First-principles data

ferroelectric orthorhombic hafnium oxide, vacancy–Si complex (Vac_O–Si_Hf), charge -3, spin 1/2, on the O site with 3 Hf at a mean 2.10 Å, about C1 symmetry, nucleus: Si with 2 O at 1.76 to 1.79 Å and 2 Hf at 2.59 to 2.83 Å, part of the defect and with the most spin by HSE06 (remark: the electron may be partly the host's own; the isotropic part lacks core polarization) -> ²⁹Si isotropic hf coupling (Axx + Ayy + Azz)/3 -211 MHz, b(²⁹Si) (A∥ = a + 2b) -25.8 MHz